With r²SCAN, we obtain for CdGa2GeAs4 [I-42m, tetragonal] a shear modulus of 39 GPa and a Young modulus of 97 GPa.

With r²SCAN, we obtain for a V2Re(100) slab [P42/mnm, tetragonal] a surface formation energy of 3.00 J/m2.

Calculations on In [Cmce] with r2SCAN+rVV10 yield a bulk modulus of 43 GPa. In the lab, In (I4/mmm) shows a bulk modulus of 41 GPa (298 K).

Calculations on MnTiO4 [Cmmm, orthorhombic] with r²SCAN yield a formation energy per atom of -2.65 eV/atom.

With r²SCAN, we obtain for a neutral O vacancy in Ga2Al4O9 [P-3c1] a vacancy-induced Δμ_tot of 0.00 μ_B.

With r2SCAN+rVV10, we obtain for HgBeTe2 [I-42d, tetragonal] a Te vacancy formation energy E_vac at the surface of 1.25 eV.

Calculations on K14Ni8Sn9O32 [P1, triclinic] with r2SCAN+U yield a magnetic moment of 0.00 μB/atom.

With r²SCAN, we obtain for a Ta6Au5C4(0001) slab [P63/mmc, hexagonal] (remark: on (0001), next to Au) a r²SCAN barrier height ΔE‡ for dissociating adsorbed H2O of 1.63 eV, a dissociative adsorption barrier of gas-phase H2O (r2SCAN) of 1.30 eV, a r2SCAN dissociative adsorption energy of H2O (adjacent fragments) of 0.90 eV and a r2SCAN transition-state energy for H2O dissociation of 1.30 eV.

Calculations on BaY4Ga4 [Pmmn, orthorhombic] with r2SCAN+rVV10 yield a volume per atom of 27.8 Å^3/atom.

With r2SCAN, averaged at 300 K, over all directions, we obtain for B8 barium oxide a mean hole effective mass m_h* of 1.22 m_e.

With r²SCAN, we obtain for Ag3Ni2O6 [P63/mcm, hexagonal] a ρ_calc of 6.97 g cm⁻³, an E_hull (compound itself excluded from the hull) of 127 meV atom⁻¹, a cohesion energy of 3.67 eV/atom and an electronic DOS g(E_F) of 0.50 per eV per atom.

Calculations on Cu16ZnGa15Se16S15At [P1, triclinic] with r2SCANh yield a volume per atom of 20.5 Å^3/atom.